Simulation summary

PBEsol gives Mn substituting for Al at the Σ11 (113)[1-10] symmetric tilt grain boundary in L12 Al3Sc (0.9 solute atoms per nm²) (remark: not checked against measurements; the functionals disagree on the sign) a segregation energy from the same sort of site in bulk Al3Sc (negative if bound) (most stable site) of 0.06 eV.